Computed values

HSE06 run on 4H-SiC, defect pair of interstitial C and Mg incorporated on the Si sublattice (C_i–Mg_Si), 4H polytype, charge +1, spin 1/2, on the quasi-cubic site of Si, about Cs symmetry, nucleus: Mg with 5 C at 1.89 to 2.11 Å and 3 Si at 2.32 to 2.55 Å, part of the defect, 1.91 Å from the atom with the most spin (remark: the isotropic part lacks core polarization) finished: smallest-magnitude principal value of the ²⁵Mg hyperfine tensor = -1.56 MHz, principal value of A(²⁵Mg) with the second-largest magnitude = -1.61 MHz, largest-magnitude ²⁵Mg A-tensor eigenvalue = -6.46 MHz